Relaxed structures from a DFT study of Pd at the coincidence interface of Mo(110) with N-terminated TiN(111)

They can include metastable forms and reference structures, such as a clean host or a free molecule. Learned potentials proposed many of the starting structures, and made any amorphous part.

A periodic cell (Mo82N52PdTi39), relaxed in r2SCAN with the first 40 atoms held:
174
Lattice="7.2762 2.5725 0 -1.819 12.8626 0 -0.2757 -3.5504 21.373" pbc="T T T"
Ti 0.015 -1.74 17.378
Ti 2.944 -1.738 17.407
Ti 1.447 0.794 17.412
Ti 4.363 0.821 17.388
Ti 2.827 3.326 17.446
Ti 5.783 3.336 17.439
Ti 4.052 11.103 17.44
Ti -0.108 3.313 17.484
Ti 4.223 5.902 17.507
Ti -0.28 8.522 17.497
Ti 1.272 5.947 17.57
Ti 2.655 8.497 17.606
Ti 5.615 8.504 17.551
N -0.018 -0.075 18.58
N 2.939 -0.001 18.638
N 1.364 2.379 18.619
N 4.292 2.438 18.578
N 1.493 -2.5 18.743
N 5.896 0.07 18.739
N 2.763 4.922 18.721
N 5.657 4.893 18.734
N -0.099 4.889 18.769
N 4.308 7.502 18.804
N 2.532 10.395 18.79
N 5.403 10.395 18.83
N 1.118 7.726 18.938
Mo 1.327 3.854 20.045
Mo 0.167 -1.526 20.117
Mo 2.932 -1.48 20.129
Mo 4.039 3.883 20.07
Mo 5.771 6.43 20.092
Mo 2.882 6.502 20.074
Mo -0.609 1.146 20.228
Mo 2.06 1.147 20.243
Mo 4.737 1.131 20.185
Mo -0.511 8.806 20.2
Mo 3.935 11.397 20.162
Mo 0.17 6.25 20.304
Mo 4.79 8.903 20.287
Mo 2.164 9.014 20.381
Mo 1.473 3.449 1.01
Mo 4.185 3.453 1.036
Mo 6.909 3.452 1.049
Mo 6.005 6.043 0.973
Mo 0.537 6.062 1.008
Mo 3.258 6.062 0.973
Mo 2.377 8.625 1.02
Mo 5.086 8.645 1.015
Mo 2.343 0.9 1.079
Mo -0.374 8.598 1.103
Mo -1.281 11.195 1.118
Mo 1.454 11.173 1.128
Mo 4.183 11.167 1.107
Mo 3.27 13.783 1.147
Mo 0.524 2.206 3.286
Mo 3.237 2.206 3.307
Mo 5.984 2.2 3.301
Mo -0.345 4.765 3.257
Mo 2.37 4.768 3.259
Mo 5.078 4.767 3.263
Mo 1.483 7.33 3.275
Mo 4.207 7.329 3.271
Mo 0.549 9.888 3.32
Mo 3.289 9.888 3.315
Mo 6.015 9.891 3.291
Mo -0.384 12.478 3.304
Mo 2.347 12.476 3.318
Mo 5.084 12.471 3.33
Mo 2.36 0.907 5.509
Mo 1.443 3.519 5.544
Mo 4.199 3.501 5.486
Mo 6.918 3.488 5.492
Mo 0.57 6.069 5.474
Mo 3.295 6.051 5.516
Mo 6.018 6.057 5.52
Mo -0.373 8.611 5.515
Mo 2.365 8.604 5.516
Mo 5.121 8.608 5.52
Mo -1.287 11.173 5.507
Mo 1.435 11.175 5.511
Mo 4.165 11.18 5.512
Mo 3.259 13.756 5.508
Mo 1.4 -0.438 7.719
Mo 3.299 2.207 7.714
Mo 5.978 2.17 7.69
Mo 2.539 4.819 7.736
Mo 5.249 4.865 7.746
Mo 1.441 7.29 7.748
Mo -1.317 7.365 7.745
Mo 4.229 7.385 7.742
Mo 2.288 12.432 7.742
Mo 0.658 2.184 7.764
Pd -0.246 4.855 7.839
Mo 0.506 9.854 7.762
Mo 3.244 9.866 7.758
Mo 5.017 12.447 7.76
Mo 4.563 0.774 10.038
Mo -0.213 8.438 10.031
Mo 2.658 8.44 10.027
Mo 5.568 8.447 9.998
Mo 1.291 11.039 10.016
Mo 4.162 11.042 10.032
Mo -1.611 11.064 10.025
Mo 1.571 0.743 10.065
Mo -0.156 3.286 10.056
Mo 2.804 3.302 10.067
Mo 5.819 3.292 10.063
Mo 1.254 5.871 10.068
Mo 4.179 5.888 10.065
N 3.04 -0.069 11.285
N 0.052 -0.042 11.287
N 1.344 2.524 11.32
N 4.334 2.533 11.307
N -0.223 5.063 11.336
N 5.682 5.079 11.331
N 1.229 7.595 11.342
N 4.148 7.625 11.33
N -0.201 10.188 11.308
N 2.695 10.169 11.322
N 5.596 10.156 11.32
N 4.159 12.778 11.297
N 2.733 5.064 11.352
Ti 1.513 -0.933 12.512
Ti 2.887 1.669 12.536
Ti 5.842 1.653 12.51
Ti 2.634 11.921 12.531
Ti -0.071 1.67 12.565
Ti 1.299 4.232 12.575
Ti 4.258 4.239 12.579
Ti -0.204 6.755 12.6
Ti 2.726 6.777 12.612
Ti 5.654 6.789 12.594
Ti -1.708 9.329 12.558
Ti 1.223 9.334 12.591
Ti 4.146 9.337 12.596
N 0.061 -1.8 13.729
N 1.45 0.776 13.719
N 4.394 0.78 13.718
N 5.772 3.35 13.735
N 1.176 11.057 13.748
N -0.124 3.361 13.784
N 2.82 3.358 13.757
N 1.271 5.926 13.808
N 4.209 5.932 13.802
N -0.238 8.478 13.79
N 2.688 8.481 13.809
N 5.614 8.492 13.812
N 4.108 11.052 13.77
Ti 0.002 -0.08 14.975
Ti 2.945 -0.092 14.979
Ti 5.876 -0.097 14.994
Ti 1.378 2.477 14.984
Ti 4.335 2.49 14.983
Ti 2.761 5.047 15.029
Ti 5.706 5.051 15.003
Ti -0.285 10.196 15.022
Ti 2.653 10.191 15.044
Ti -0.174 5.047 15.066
Ti 1.236 7.626 15.093
Ti 4.162 7.628 15.088
Ti 5.589 10.199 15.07
N 1.482 -0.927 16.183
N 4.417 -0.927 16.213
N -0.068 1.63 16.208
N 2.879 1.637 16.18
N 5.821 1.642 16.175
N 4.266 4.201 16.238
N -1.742 9.356 16.246
N 1.317 4.204 16.282
N -0.21 6.769 16.338
N 2.72 6.77 16.339
N 5.659 6.769 16.306
N 1.203 9.347 16.3
N 4.124 9.34 16.334

A periodic cell (Mo82N52PdTi39), relaxed in r2SCAN with the first 40 atoms held:
174
Lattice="7.2762 2.5725 0 -1.819 12.8626 0 -0.2757 -3.5504 21.373" pbc="T T T"
Ti 0.015 -1.74 17.378
Ti 2.944 -1.738 17.407
Ti 1.447 0.794 17.412
Ti 4.363 0.821 17.388
Ti 2.827 3.326 17.446
Ti 5.783 3.336 17.439
Ti 4.052 11.103 17.44
Ti -0.108 3.313 17.484
Ti 4.223 5.902 17.507
Ti -0.28 8.522 17.497
Ti 1.272 5.947 17.57
Ti 2.655 8.497 17.606
Ti 5.615 8.504 17.551
N -0.018 -0.075 18.58
N 2.939 -0.001 18.638
N 1.364 2.379 18.619
N 4.292 2.438 18.578
N 1.493 -2.5 18.743
N 5.896 0.07 18.739
N 2.763 4.922 18.721
N 5.657 4.893 18.734
N -0.099 4.889 18.769
N 4.308 7.502 18.804
N 2.532 10.395 18.79
N 5.403 10.395 18.83
N 1.118 7.726 18.938
Mo 1.327 3.854 20.045
Mo 0.167 -1.526 20.117
Mo 2.932 -1.48 20.129
Mo 4.039 3.883 20.07
Mo 5.771 6.43 20.092
Mo 2.882 6.502 20.074
Mo -0.609 1.146 20.228
Mo 2.06 1.147 20.243
Mo 4.737 1.131 20.185
Mo -0.511 8.806 20.2
Mo 3.935 11.397 20.162
Mo 0.17 6.25 20.304
Mo 4.79 8.903 20.287
Mo 2.164 9.014 20.381
Mo 1.464 3.449 1.008
Mo 4.178 3.455 1.038
Mo 6.898 3.453 1.048
Mo 5.998 6.044 0.97
Mo 0.529 6.066 1.008
Mo 3.25 6.064 0.973
Mo 2.368 8.626 1.019
Mo 5.077 8.643 1.019
Mo 2.335 0.899 1.079
Mo -0.379 8.599 1.104
Mo -1.29 11.194 1.119
Mo 1.442 11.175 1.125
Mo 4.173 11.167 1.111
Mo 3.264 13.782 1.147
Mo 2.35 4.767 3.249
Mo 0.498 2.207 3.29
Mo 3.229 2.2 3.295
Mo 5.965 2.197 3.299
Mo -0.362 4.762 3.261
Mo 5.065 4.774 3.273
Mo 1.466 7.324 3.29
Mo 4.195 7.333 3.262
Mo 0.537 9.885 3.326
Mo 3.265 9.893 3.303
Mo 6.004 9.895 3.289
Mo -0.403 12.478 3.304
Mo 2.328 12.476 3.32
Mo 5.071 12.466 3.333
Mo 2.33 0.905 5.505
Mo 1.449 3.5 5.5
Mo 4.171 3.496 5.482
Mo 6.888 3.488 5.501
Mo 0.54 6.044 5.512
Mo 3.268 6.05 5.51
Mo -0.397 8.604 5.524
Mo 2.364 8.601 5.526
Mo 5.091 8.631 5.479
Mo -1.317 11.177 5.504
Mo 1.407 11.179 5.509
Mo 4.142 11.178 5.513
Mo 3.238 13.749 5.506
Mo 5.976 6.083 5.553
Mo 1.354 -0.428 7.722
Mo 5.937 2.143 7.7
Mo 0.586 2.232 7.741
Mo 3.252 2.192 7.698
Mo -0.249 4.811 7.744
Mo 2.5 4.874 7.734
Mo 1.435 7.37 7.741
Mo 3.169 9.928 7.748
Mo 2.252 12.445 7.748
Mo 5.202 4.776 7.771
Pd 4.211 7.414 7.84
Mo 5.936 9.841 7.76
Mo 0.456 9.857 7.761
Mo 5 12.422 7.757
Mo 4.564 0.775 10.046
Mo -0.228 8.442 10.023
Mo 2.682 8.44 9.998
Mo -1.597 11.047 10.012
Mo 4.183 11.012 10.019
Mo 1.279 11.056 10.026
Mo 1.602 0.749 10.057
Mo -0.14 3.31 10.076
Mo 2.83 3.294 10.057
Mo 5.859 3.293 10.064
Mo 4.202 5.846 10.058
Mo 1.264 5.877 10.058
Mo 5.62 8.441 10.071
N 0.08 -0.054 11.284
N 3.049 -0.07 11.293
N 1.378 2.522 11.328
N 4.354 2.541 11.295
N 2.755 5.066 11.339
N 5.686 5.077 11.336
N 1.244 7.613 11.329
N 4.142 7.616 11.339
N -0.201 10.178 11.31
N 2.698 10.157 11.309
N 5.608 10.164 11.337
N 4.171 12.767 11.29
N -0.19 5.054 11.355
Ti 1.524 -0.927 12.518
Ti 5.854 1.644 12.506
Ti 2.902 1.668 12.525
Ti 2.647 11.911 12.528
Ti -0.056 1.671 12.559
Ti 1.324 4.229 12.592
Ti 4.266 4.235 12.586
Ti -0.194 6.766 12.614
Ti 2.735 6.782 12.599
Ti 5.649 6.787 12.589
Ti -1.7 9.332 12.568
Ti 1.227 9.334 12.587
Ti 4.151 9.323 12.591
N 0.068 -1.802 13.728
N 1.459 0.778 13.719
N 4.404 0.777 13.717
N 5.784 3.349 13.731
N 1.184 11.056 13.748
N -0.116 3.361 13.782
N 2.83 3.352 13.758
N 1.281 5.928 13.81
N 4.216 5.931 13.802
N -0.23 8.477 13.794
N 2.693 8.482 13.809
N 5.622 8.489 13.811
N 4.113 11.048 13.77
Ti 0.006 -0.085 14.973
Ti 2.952 -0.093 14.977
Ti 5.879 -0.095 14.998
Ti 1.388 2.474 14.986
Ti 4.34 2.492 14.981
Ti 2.768 5.049 15.031
Ti 5.717 5.05 15.005
Ti -0.28 10.193 15.018
Ti 2.657 10.192 15.049
Ti -0.169 5.046 15.066
Ti 1.241 7.624 15.096
Ti 4.171 7.626 15.087
Ti 5.592 10.199 15.066
N 1.485 -0.928 16.183
N 4.42 -0.927 16.212
N -0.063 1.629 16.207
N 2.884 1.635 16.182
N 5.823 1.642 16.175
N 4.27 4.201 16.237
N -1.739 9.355 16.248
N 1.32 4.203 16.281
N -0.209 6.768 16.337
N 2.723 6.771 16.34
N 5.662 6.768 16.306
N 1.205 9.346 16.299
N 4.127 9.34 16.334

A periodic cell (Mo82N52PdTi39), relaxed in r2SCAN with the first 40 atoms held:
174
Lattice="7.2762 2.5725 0 -1.819 12.8626 0 -0.2757 -3.5504 21.373" pbc="T T T"
Ti 0.015 -1.74 17.378
Ti 2.944 -1.738 17.407
Ti 1.447 0.794 17.412
Ti 4.363 0.821 17.388
Ti 2.827 3.326 17.446
Ti 5.783 3.336 17.439
Ti 4.052 11.103 17.44
Ti -0.108 3.313 17.484
Ti 4.223 5.902 17.507
Ti -0.28 8.522 17.497
Ti 1.272 5.947 17.57
Ti 2.655 8.497 17.606
Ti 5.615 8.504 17.551
N -0.018 -0.075 18.58
N 2.939 -0.001 18.638
N 1.364 2.379 18.619
N 4.292 2.438 18.578
N 1.493 -2.5 18.743
N 5.896 0.07 18.739
N 2.763 4.922 18.721
N 5.657 4.893 18.734
N -0.099 4.889 18.769
N 4.308 7.502 18.804
N 2.532 10.395 18.79
N 5.403 10.395 18.83
N 1.118 7.726 18.938
Mo 1.327 3.854 20.045
Mo 0.167 -1.526 20.117
Mo 2.932 -1.48 20.129
Mo 4.039 3.883 20.07
Mo 5.771 6.43 20.092
Mo 2.882 6.502 20.074
Mo -0.609 1.146 20.228
Mo 2.06 1.147 20.243
Mo 4.737 1.131 20.185
Mo -0.511 8.806 20.2
Mo 3.935 11.397 20.162
Mo 0.17 6.25 20.304
Mo 4.79 8.903 20.287
Mo 2.164 9.014 20.381
Mo 1.46 3.44 1.007
Mo 4.174 3.442 1.038
Mo 6.899 3.438 1.049
Mo 5.992 6.035 0.967
Mo 0.528 6.055 1.005
Mo 3.246 6.053 0.971
Mo 2.364 8.616 1.019
Mo 5.075 8.635 1.017
Mo 2.334 0.888 1.082
Mo -0.387 8.592 1.103
Mo -1.297 11.183 1.117
Mo 1.44 11.165 1.129
Mo 4.172 11.157 1.108
Mo 3.26 13.77 1.146
Mo 0.487 2.179 3.274
Mo 3.214 2.174 3.294
Mo 5.949 2.179 3.312
Mo -0.367 4.736 3.265
Mo 2.339 4.741 3.263
Mo 5.052 4.748 3.26
Mo 1.459 7.307 3.281
Mo 4.179 7.311 3.258
Mo 0.527 9.874 3.321
Mo 3.263 9.875 3.306
Mo 5.999 9.873 3.291
Mo -0.412 12.451 3.3
Mo 2.329 12.454 3.323
Mo 5.056 12.455 3.343
Mo 2.282 0.847 5.462
Mo 5.011 0.879 5.541
Mo 1.446 3.433 5.531
Mo 4.146 3.469 5.506
Mo 6.868 3.453 5.501
Mo 0.526 6.017 5.501
Mo 3.252 6.023 5.506
Mo 5.968 6.031 5.489
Mo -0.393 8.587 5.518
Mo 2.342 8.588 5.508
Mo 5.074 8.593 5.496
Mo -1.324 11.152 5.518
Mo 1.411 11.152 5.518
Mo 4.152 11.151 5.514
Mo 1.381 -0.411 7.734
Pd 3.174 2.052 7.734
Mo 5.946 2.134 7.713
Mo 0.408 2.164 7.723
Mo 5.056 4.723 7.734
Mo -0.344 4.776 7.71
Mo 1.468 7.341 7.736
Mo 4.205 7.334 7.729
Mo 2.303 12.364 7.736
Mo 2.366 4.791 7.765
Mo -1.266 7.307 7.753
Mo 0.493 9.854 7.765
Mo 3.267 9.85 7.76
Mo 5.019 12.431 7.759
Mo 4.619 0.809 9.994
Mo 2.674 8.448 10.046
Mo 5.572 8.442 10.045
Mo -0.213 8.455 10.037
Mo 4.189 11.037 10.028
Mo -1.577 11.061 10.013
Mo 1.303 11.059 10.011
Mo 1.583 0.777 10.079
Mo -0.103 3.32 10.055
Mo 5.882 3.301 10.074
Mo 2.847 3.39 10.054
Mo 1.216 5.881 10.056
Mo 4.201 5.875 10.083
N 3.07 -0.058 11.269
N 0.089 -0.049 11.296
N 4.371 2.544 11.29
N 1.394 2.552 11.312
N -0.213 5.072 11.348
N 2.732 5.09 11.346
N 5.714 5.101 11.327
N 1.233 7.61 11.35
N -0.184 10.197 11.313
N 2.708 10.185 11.321
N 5.609 10.173 11.339
N 4.168 12.787 11.291
N 4.143 7.624 11.357
Ti 1.533 -0.919 12.511
Ti 2.914 1.672 12.514
Ti 5.86 1.666 12.509
Ti 2.647 11.928 12.526
Ti -0.05 1.689 12.558
Ti 1.332 4.228 12.583
Ti 4.273 4.244 12.555
Ti -0.194 6.774 12.617
Ti 2.732 6.78 12.621
Ti 5.662 6.795 12.605
Ti -1.7 9.343 12.56
Ti 1.232 9.341 12.594
Ti 4.153 9.346 12.603
N 0.073 -1.792 13.729
N 1.469 0.789 13.712
N 4.409 0.788 13.711
N 5.789 3.362 13.729
N -0.112 3.369 13.785
N 2.839 3.362 13.753
N 1.278 5.931 13.813
N 4.218 5.932 13.802
N -0.23 8.488 13.796
N 2.695 8.487 13.812
N 5.621 8.498 13.818
N 1.186 11.065 13.751
N 4.117 11.06 13.773
Ti 0.017 -0.076 14.973
Ti 2.955 -0.083 14.976
Ti 5.883 -0.09 14.996
Ti 1.388 2.48 14.981
Ti 4.344 2.497 14.977
Ti 2.769 5.054 15.032
Ti 5.716 5.054 15.005
Ti -0.279 10.201 15.022
Ti 2.658 10.199 15.046
Ti -0.167 5.052 15.071
Ti 1.242 7.631 15.099
Ti 4.17 7.633 15.091
Ti 5.593 10.206 15.069
N 1.488 -0.923 16.182
N 4.421 -0.923 16.214
N -0.062 1.633 16.207
N 2.885 1.641 16.179
N 5.826 1.647 16.172
N 4.272 4.202 16.236
N -1.738 9.359 16.248
N 1.322 4.206 16.282
N -0.208 6.771 16.339
N 2.724 6.773 16.342
N 5.663 6.77 16.306
N 4.127 9.344 16.336
N 1.207 9.35 16.301

A periodic cell (Mo82N52PdTi39), relaxed in r2SCAN with the first 40 atoms held:
174
Lattice="7.2762 2.5725 0 -1.819 12.8626 0 -0.2757 -3.5504 21.373" pbc="T T T"
Ti 0.015 -1.74 17.378
Ti 2.944 -1.738 17.407
Ti 1.447 0.794 17.412
Ti 4.363 0.821 17.388
Ti 2.827 3.326 17.446
Ti 5.783 3.336 17.439
Ti 4.052 11.103 17.44
Ti -0.108 3.313 17.484
Ti 4.223 5.902 17.507
Ti -0.28 8.522 17.497
Ti 1.272 5.947 17.57
Ti 2.655 8.497 17.606
Ti 5.615 8.504 17.551
N -0.018 -0.075 18.58
N 2.939 -0.001 18.638
N 1.364 2.379 18.619
N 4.292 2.438 18.578
N 1.493 -2.5 18.743
N 5.896 0.07 18.739
N 2.763 4.922 18.721
N 5.657 4.893 18.734
N -0.099 4.889 18.769
N 4.308 7.502 18.804
N 2.532 10.395 18.79
N 5.403 10.395 18.83
N 1.118 7.726 18.938
Mo 1.327 3.854 20.045
Mo 0.167 -1.526 20.117
Mo 2.932 -1.48 20.129
Mo 4.039 3.883 20.07
Mo 5.771 6.43 20.092
Mo 2.882 6.502 20.074
Mo -0.609 1.146 20.228
Mo 2.06 1.147 20.243
Mo 4.737 1.131 20.185
Mo -0.511 8.806 20.2
Mo 3.935 11.397 20.162
Mo 0.17 6.25 20.304
Mo 4.79 8.903 20.287
Mo 2.164 9.014 20.381
Mo 1.472 3.439 1.007
Mo 4.186 3.443 1.037
Mo 6.006 6.031 0.971
Mo 0.539 6.052 1.008
Mo 3.26 6.051 0.969
Mo 2.374 8.616 1.019
Mo 5.088 8.633 1.015
Mo 2.348 0.883 1.08
Mo 6.91 3.439 1.052
Mo -0.37 8.588 1.099
Mo -1.283 11.182 1.117
Mo 1.451 11.162 1.126
Mo 4.185 11.156 1.109
Mo 3.274 13.772 1.15
Mo 0.521 2.18 3.269
Mo 3.237 2.18 3.294
Mo 5.977 2.174 3.305
Mo -0.352 4.741 3.254
Mo 2.373 4.74 3.267
Mo 5.076 4.742 3.276
Mo 1.485 7.307 3.276
Mo 4.207 7.311 3.26
Mo 0.541 9.879 3.327
Mo 3.288 9.876 3.305
Mo 6.021 9.873 3.293
Mo -0.387 12.461 3.318
Mo 2.348 12.45 3.313
Mo 5.092 12.45 3.33
Mo 2.354 0.877 5.51
Mo 4.207 3.437 5.532
Mo 1.451 3.463 5.49
Mo 6.912 3.466 5.513
Mo 0.56 6.023 5.495
Mo 3.288 6.021 5.506
Mo 6.012 6.026 5.503
Mo -0.354 8.581 5.511
Mo 2.373 8.588 5.504
Mo 5.105 8.594 5.499
Mo 1.444 11.149 5.519
Mo -1.315 11.165 5.539
Mo 4.182 11.155 5.518
Mo 3.226 13.703 5.468
Mo 1.442 -0.451 7.724
Mo 0.533 2.137 7.725
Mo 3.173 2.145 7.713
Pd 5.952 2.052 7.732
Mo -0.298 4.774 7.719
Mo 2.427 4.777 7.719
Mo 1.516 7.324 7.74
Mo 4.243 7.355 7.723
Mo 5.095 12.37 7.748
Mo 2.345 12.45 7.746
Mo 5.131 4.788 7.778
Mo -1.22 7.294 7.751
Mo 0.539 9.865 7.761
Mo 3.289 9.863 7.761
Mo 2.67 8.45 10.039
Mo -0.206 8.461 10.031
Mo 5.567 8.452 10.047
Mo 4.185 11.05 10.015
Mo -1.589 11.096 9.996
Mo 1.313 11.057 10.012
Mo 1.544 0.747 10.066
Mo 4.503 0.788 10.075
Mo -0.142 3.313 10.077
Mo 2.848 3.323 10.057
Mo 5.8 3.386 10.059
Mo 1.207 5.881 10.052
Mo 4.142 5.892 10.061
N 3.015 -0.061 11.299
N 0.041 -0.033 11.289
N 1.375 2.54 11.313
N 4.343 2.554 11.31
N 2.711 5.088 11.343
N 5.666 5.099 11.332
N 1.229 7.609 11.346
N -0.209 10.207 11.298
N 2.708 10.187 11.32
N 5.605 10.184 11.33
N 4.16 12.788 11.28
N -0.223 5.068 11.352
N 4.136 7.624 11.352
Ti 1.515 -0.915 12.515
Ti -0.069 1.679 12.538
Ti 2.882 1.688 12.539
Ti 5.849 1.657 12.509
Ti 2.633 11.93 12.517
Ti 1.311 4.239 12.59
Ti 4.261 4.239 12.573
Ti -0.208 6.778 12.612
Ti 2.722 6.785 12.616
Ti 5.65 6.782 12.609
Ti -1.718 9.347 12.553
Ti 1.215 9.347 12.583
Ti 4.144 9.344 12.602
N 0.06 -1.789 13.724
N 1.449 0.789 13.718
N 4.396 0.789 13.712
N 5.775 3.361 13.732
N 1.175 11.066 13.748
N -0.125 3.365 13.785
N 2.821 3.366 13.762
N 1.267 5.936 13.814
N 4.204 5.936 13.804
N -0.24 8.489 13.791
N 2.684 8.492 13.81
N 5.612 8.498 13.812
N 4.104 11.061 13.77
Ti 0.002 -0.075 14.973
Ti 2.95 -0.086 14.978
Ti 5.875 -0.088 14.992
Ti 1.374 2.483 14.985
Ti 4.331 2.497 14.982
Ti 2.759 5.055 15.034
Ti 5.705 5.057 15.005
Ti -0.289 10.201 15.017
Ti 2.651 10.198 15.048
Ti -0.176 5.055 15.069
Ti 1.236 7.632 15.095
Ti 4.162 7.636 15.091
Ti 5.59 10.205 15.071
N 1.482 -0.924 16.181
N 4.418 -0.924 16.212
N -0.069 1.632 16.208
N 2.877 1.64 16.181
N 5.82 1.647 16.173
N 4.267 4.204 16.239
N -1.743 9.359 16.247
N 1.316 4.206 16.283
N -0.211 6.773 16.339
N 2.72 6.774 16.341
N 5.658 6.772 16.307
N 4.123 9.345 16.334
N 1.201 9.351 16.298

A periodic cell (Mo82N52PdTi39), relaxed in r2SCAN with the first 40 atoms held:
174
Lattice="7.2762 2.5725 0 -1.819 12.8626 0 -0.2757 -3.5504 21.373" pbc="T T T"
Ti 0.015 -1.74 17.378
Ti 2.944 -1.738 17.407
Ti 1.447 0.794 17.412
Ti 4.363 0.821 17.388
Ti 2.827 3.326 17.446
Ti 5.783 3.336 17.439
Ti 4.052 11.103 17.44
Ti -0.108 3.313 17.484
Ti 4.223 5.902 17.507
Ti -0.28 8.522 17.497
Ti 1.272 5.947 17.57
Ti 2.655 8.497 17.606
Ti 5.615 8.504 17.551
N -0.018 -0.075 18.58
N 2.939 -0.001 18.638
N 1.364 2.379 18.619
N 4.292 2.438 18.578
N 1.493 -2.5 18.743
N 5.896 0.07 18.739
N 2.763 4.922 18.721
N 5.657 4.893 18.734
N -0.099 4.889 18.769
N 4.308 7.502 18.804
N 2.532 10.395 18.79
N 5.403 10.395 18.83
N 1.118 7.726 18.938
Mo 1.327 3.854 20.045
Mo 0.167 -1.526 20.117
Mo 2.932 -1.48 20.129
Mo 4.039 3.883 20.07
Mo 5.771 6.43 20.092
Mo 2.882 6.502 20.074
Mo -0.609 1.146 20.228
Mo 2.06 1.147 20.243
Mo 4.737 1.131 20.185
Mo -0.511 8.806 20.2
Mo 3.935 11.397 20.162
Mo 0.17 6.25 20.304
Mo 4.79 8.903 20.287
Mo 2.164 9.014 20.381
Mo 1.48 3.45 1.014
Mo 4.194 3.452 1.038
Mo 6.917 3.45 1.048
Mo 6.011 6.04 0.975
Mo 0.544 6.063 1.006
Mo 3.265 6.06 0.971
Mo 2.384 8.625 1.02
Mo 5.096 8.644 1.015
Mo 2.353 0.897 1.08
Mo -0.363 8.599 1.099
Mo -1.278 11.194 1.12
Mo 1.461 11.173 1.127
Mo 4.193 11.166 1.109
Mo 3.279 13.782 1.147
Mo 0.536 2.197 3.274
Mo 3.262 2.205 3.306
Mo 5.988 2.205 3.314
Mo -0.335 4.76 3.265
Mo 2.385 4.771 3.256
Mo 5.095 4.767 3.27
Mo 1.49 7.326 3.277
Mo 4.221 7.334 3.257
Mo 0.56 9.893 3.317
Mo 3.299 9.89 3.307
Mo 6.037 9.887 3.303
Mo -0.367 12.48 3.305
Mo 2.363 12.476 3.319
Mo 5.101 12.468 3.328
Mo 2.383 0.907 5.507
Mo 1.486 3.494 5.517
Mo 4.186 3.524 5.532
Mo 6.943 3.491 5.491
Mo 0.598 6.04 5.515
Mo 3.318 6.081 5.477
Mo 6.043 6.053 5.515
Mo -0.354 8.609 5.515
Mo 2.383 8.613 5.505
Mo 5.119 8.609 5.51
Mo -1.27 11.177 5.505
Mo 1.46 11.172 5.513
Mo 4.187 11.175 5.515
Mo 3.29 13.753 5.51
Mo 1.426 -0.421 7.71
Mo 3.359 2.15 7.724
Mo 6.012 2.179 7.695
Mo -0.265 4.834 7.735
Mo 5.318 4.817 7.74
Mo 4.219 7.307 7.738
Mo 1.471 7.371 7.737
Mo 2.324 12.421 7.742
Mo 0.7 2.278 7.755
Pd 2.568 4.853 7.845
Mo -1.249 7.307 7.751
Mo 0.516 9.879 7.764
Mo 3.288 9.861 7.761
Mo 5.047 12.433 7.757
Mo 1.186 5.888 10.002
Mo 2.671 8.436 10.04
Mo 5.55 8.444 10.031
Mo -0.232 8.463 10.037
Mo 4.171 11.029 10.024
Mo -1.608 11.069 10.018
Mo 1.285 11.053 10.022
Mo 1.549 0.74 10.071
Mo 4.541 0.769 10.052
Mo -0.18 3.328 10.069
Mo 2.781 3.275 10.054
Mo 5.784 3.292 10.065
Mo 4.171 5.876 10.064
N 3.021 -0.062 11.291
N 0.032 -0.042 11.29
N 1.335 2.525 11.322
N 4.3 2.535 11.304
N -0.22 5.069 11.329
N 2.7 5.076 11.326
N 5.661 5.074 11.343
N 1.216 7.59 11.33
N 4.133 7.604 11.342
N -0.208 10.196 11.31
N 2.695 10.18 11.323
N 5.593 10.168 11.333
N 4.156 12.777 11.291
Ti 1.502 -0.927 12.514
Ti 2.872 1.67 12.537
Ti 5.83 1.653 12.519
Ti 2.625 11.919 12.527
Ti -0.08 1.673 12.563
Ti 1.306 4.233 12.579
Ti 4.231 4.245 12.562
Ti -0.21 6.768 12.606
Ti 2.714 6.766 12.6
Ti 5.644 6.782 12.606
Ti -1.717 9.339 12.56
Ti 1.216 9.331 12.586
Ti 4.141 9.335 12.6
N 0.052 -1.796 13.729
N 1.44 0.777 13.722
N 4.385 0.779 13.718
N 5.762 3.355 13.732
N 1.17 11.058 13.749
N -0.131 3.362 13.783
N 2.812 3.357 13.758
N 1.262 5.928 13.809
N 4.2 5.93 13.8
N -0.243 8.481 13.791
N 2.68 8.482 13.806
N 5.608 8.492 13.812
N 4.101 11.052 13.77
Ti -0.001 -0.082 14.978
Ti 2.941 -0.089 14.98
Ti 5.871 -0.094 14.997
Ti 1.367 2.479 14.982
Ti 4.327 2.491 14.98
Ti 2.754 5.049 15.03
Ti 5.699 5.05 15.003
Ti -0.291 10.195 15.018
Ti 2.649 10.193 15.05
Ti -0.182 5.047 15.065
Ti 1.232 7.627 15.095
Ti 4.156 7.63 15.085
Ti 5.585 10.199 15.067
N 1.48 -0.927 16.183
N 4.415 -0.926 16.213
N -0.073 1.63 16.209
N 2.875 1.638 16.181
N 5.816 1.644 16.174
N 4.262 4.201 16.238
N -1.744 9.355 16.247
N 1.313 4.205 16.282
N -0.213 6.769 16.337
N 2.718 6.771 16.34
N 5.655 6.769 16.305
N 1.199 9.348 16.297
N 4.122 9.341 16.334
